Simulation summary

CO2 on O-precovered Ir(211) (5.5 O/nm²), 1.09 nm² surface supercell by optB88-vdW//rev-vdW-DF2 (remark: the same calculation in rev-vdW-DF2 missed its lab check on clean surfaces) => energy of adsorption (negative = exothermic) -0.33 eV